Simulation summary

formula	space group	case	method	remark	result
wurtzite-derived Zn2PN3	-	-	PET-OMAD-S (machine-learned potential)	-	average volume per atom 10.4 Å^3/atom
Hg2SnSiP4	#82	constrained to the Hg2GeSiP4 lattice	r²SCAN	-	computed bandgap energy 1.22 eV
MnFeCo3Ni3	#12	-	r²SCAN	doubtful	heat of formation -0.09 eV per atom
BaSrO4	#12	-	TASK	-	median energy of optical excitations 11.94 eV
AuGa2PSe2	#119	-	HSE	-	computed Eg^dir 0.620 eV; median energy of optical excitations 4.796 eV
NaVCoP2	#119	-	PBEsol+DMFT	-	largest long-lived d-shell local moment in the paramagnetic state 0.633 μ_B; maximum instantaneous local moment of a d shell 1.958 μ_B; m*/m_band 1.624
Pd5Si	#12	-	r²SCAN	-	average volume per atom 14.6 Å^3/atom
SrTiV2O8	P-3	on the lattice of SrGeV2O8	r²SCAN	-	average electron effective mass 1.50 m_e